Computed values

formula, space group, system, method, remark, result, observed
Hf2NbWC4, C2/m, -, MACE-MPA-0 (machine-learned potential), -, Voigt–Reuss–Hill shear modulus 195.5 GPa; Hill-averaged Young's modulus 489.2 GPa; isotropic Poisson ratio (VRH) 0.251; v_L (polycrystal) 6.928 km/s; shear sound speed (polycrystalline) 3.995 km/s; Debye temperature (elastic) 584.2 K, -
ZnSiO3, Pnc2, "(010) surface, 10.8 Å film", HISS, -, EA 2.77 eV, -
TiTa2NbC4, I-4m2, "(100) surface, 11.0 Å film", r2SCAN+SOC, -, mean density of states in a window of roughly ±0.2 eV centred on E_F 0.403 states/eV per atom, -
monoclinic ordered Ga0.5Al0.5P, "P21/m, No. 11", -, r2SCAN, -, heat of formation -0.41 eV atom⁻¹, -
monoclinic K2NaBP2, "C2/m, No. 12", -, PBEsol, -, average distance between Na and its 4 nearest neighbours 2.886 angstrom, -
hexagonal SrRuO3, "P63/mmc, No. 194", -, r2SCAN, -, crystallographic density D_x 6.212 g/cm3; ⟨d_NN⟩ 2.141 angstrom; unit-cell edge length a 5.597 angstrom; cell parameter along the c axis 9.327 angstrom; average distance between Sr and its 12 nearest neighbours 2.822 angstrom, "SrRuO3 (orthorhombic, Pnma): density 6.484 g/cm³"
orthorhombic Nb3Mo2Ru, "Cmmm, No. 65", "(010) face, film thickness 6.7 Å", HISS, doubtful: it includes the strain energy of another functional's geometry, surface formation energy 3.14 J/m2, -
orthorhombic La2SnO5, "Pbam, No. 55", -, PBEsol+D3, -, V/N 13.3 Å³ per atom, -
trigonal Ni2AgCuAl6, "P3m1, No. 156", -, LDA, -, mean density of states in a window of roughly ±0.4 eV centred on E_F 0.215 states/eV per atom, -
orthorhombic LaInO3, Pnma, "Lu substituting for La, 1 in 8", rev-vdW-DF2, -, theoretical maximum gap around the Fermi energy 2.797 eV; theoretical gap between the highest occupied and lowest unoccupied levels 2.797 eV, -
orthorhombic ordered Ge0.125Si0.875, "Pmma, No. 51", "Si-site Ga (site 4 of 5), 1 out of 28", HSE06, -, theoretical maximum gap around the Fermi energy 0.763 eV; theoretical gap between the highest occupied and lowest unoccupied levels 0.000 eV, -
rhombohedral ordered Mg0.4Cd0.6S0.8Se0.2, "R3m, No. 160", "Cd-site Mn (site 3 of 3), Mn doping level: 16.7%", PBEsol+SOC, -, total spin magnetic moment of the cell 4.999 μ_B; largest single-site spin moment (m_max) 4.332 μ_B; largest absolute orbital contribution to an atom's magnetic moment 0.002 μ_B, -
tetragonal MgTiRh4Zn2, "P4/mmm, No. 123", "Zn-site Al (site 1 of 2), 1 out of 8", r2SCAN+SOC, -, mean density of states in a window of roughly ±0.4 eV centred on E_F 0.348 states/eV per atom, -
cubic Co3Ni, "Pm-3m, No. 221", -, rev-vdW-DF2, -, mean density of states in a window of roughly ±0.2 eV centred on E_F 1.090 states/eV per atom; spin polarization P close to the Fermi level -72.55 %; largest single-site spin moment (m_max) 1.635 μ_B, -
Hf2Si, I4/mcm, "Nb substituting for Hf, 1 in 16", PET-OMAD-S (machine-learned potential), -, energy of substitution 0.23 eV, -
Ru4Co4Au, I4/mmm, -, PBEsol, -, V/N 12.3 Å³ per atom, -